Computed values

Formula & System & Functional & Remark & Oxygen-17 quadrupolar coupling C_Q [MHz] & Asymmetry parameter of the nuclear quadrupole interaction \\
\hline
low-density amorphous InGaZnO$_4$ (5.53 g/cm³) & O atom (bonded to 2 In and 2 Zn; 3.62 Å from the defect) at interstitial H (charge -1; as a hydroxyl; nearest metals Zn at 2.4 Å, Zn at 2.6 Å, In at 2.8 Å, Zn at 3.2 Å and In at 3.3 Å) & DFT (r2SCAN) & such values missed their lab check; a learned potential made the glass; metals trap two of the electrons, and in HSE06 such forms are almost never as stable as charge +1 & 0.99 & 0.73 \\